Cu(111) (clean) vs. a-HfO₂ (6.7 OH nm⁻²), initial uptake of tetrakis(tert-butoxo)hafnium after the inhibitor bis(dimethylamino)dimethylsilane (100 Pa; a full layer wherever it stays), partial pressure of the precursor: 10 Pa by transition-state theory on rev-vdW-DF2//r2SCAN+rVV10 (no better than guessing on published processes) (remark: this method missed its lab check on sticking probabilities; first steps on ideal surfaces, not a film's selectivity; one patch of a glass that a learned potential made; the limits are for a further step that takes 1 s or no time; this approach missed its lab check on selectivity; uptake on HfO2 is rough) => lower limit of log_10[R_uptake(Cu(111))/R_uptake(HfO₂)] at 250 °C 8.8, lower limit of log_10[R_uptake(Cu(111))/R_uptake(HfO₂)] at 350 °C 5.9, log10(uptake rate on Cu(111) / uptake rate on HfO₂) at 250 °C, upper limit 11.7, log10(uptake rate on Cu(111) / uptake rate on HfO₂) at 350 °C, upper limit 10.2